First-principles data

When the Cl vacancy in monoclinic AgBi2Se3Cl (P2_1/m, no. 11) (Δμ at the growth limit of lowest defect ΔHf) is calculated with r²SCAN+rVV10 with HSE06 band edges, the defect formation energy at the valence band maximum (q = +1) is 0.11 eV, the defect formation energy at the valence band maximum (q = 0) is 1.21 eV and the defect formation energy at the valence band maximum (q = -1) is 2.32 eV. When the As vacancy in monoclinic Ti2Rh2SbAs (Pm, no. 6) (1b (0.62 0.5 0.37), allowed μi giving the lowest defect E_form) is calculated with r²SCAN with HSE06 band edges (remark: further charges may be stable), the defect formation energy at the valence band maximum (q = +1) is 2.96 eV, the defect formation energy at the valence band maximum (q = 0) is 3.54 eV, the defect formation energy at the valence band maximum (q = -1) is 4.24 eV, the defect formation energy at the valence band maximum (q = -2) is 5.20 eV and the defect formation energy at the valence band maximum (q = -3) is 6.41 eV. We ran r²SCAN with HSE06 band edges on an interstitial H atom in tetragonal Ag2GaAlS4 (I-4, no. 82) (Δμ at the growth limit of lowest defect ΔHf) and found that its defect formation energy at the valence band maximum (q = +1) is 0.22 eV, its defect formation energy at the valence band maximum (q = 0) is 2.47 eV and its defect formation energy at the valence band maximum (q = -1) is 4.00 eV. When Li at the Be position in monoclinic BeSiAsP (Cc, no. 9) (Δμ at the growth limit of lowest defect ΔHf) is calculated with r²SCAN with HSE06 band edges, the defect formation energy at the valence band maximum (q = 0) is 1.75 eV and the defect formation energy at the valence band maximum (q = -1) is 1.80 eV. We ran r²SCAN+rVV10 with HSE06 band edges on Cu on K's site in KCu2NbSe4 (Ama2) (in the growth that favours it most) and found that its defect formation energy at the valence band maximum (q = 0) is 1.13 eV, its defect formation energy at the valence band maximum (q = -1) is 3.23 eV and its defect formation energy at the valence band maximum (q = -2) is 6.06 eV. When B at the In position in tetragonal RuIn3 (P4_2/mnm, no. 136) (4c site (0, 0.5, 0), most favorable growth conditions for this defect) is calculated with r²SCAN with HSE06 band edges, the defect formation energy at the valence band maximum (q = 0) is 2.04 eV. When interstitial Ba in Ba2ZnSb2 (Ibam) (in the growth that favours it most) is calculated with r²SCAN+rVV10 with HSE06 band edges (remark: further charges may be stable), the defect formation energy at the valence band maximum (q = +2) is 1.90 eV, the defect formation energy at the valence band maximum (q = +1) is 2.60 eV and the defect formation energy at the valence band maximum (q = 0) is 3.37 eV. When P at the N position in orthorhombic strontium imide (SrNH) (Pnma, no. 62) (Δμ at the growth limit of lowest defect ΔHf) is calculated with r²SCAN with HSE06 band edges (remark: further charges may be stable), the defect formation energy at the valence band maximum (q = +4) is -1.46 eV, the defect formation energy at the valence band maximum (q = +3) is -0.14 eV, the defect formation energy at the valence band maximum (q = +2) is 0.28 eV, the defect formation energy at the valence band maximum (q = 0) is 1.96 eV, the defect formation energy at the valence band maximum (q = -1) is 5.10 eV and the defect formation energy at the valence band maximum (q = -2) is 7.53 eV.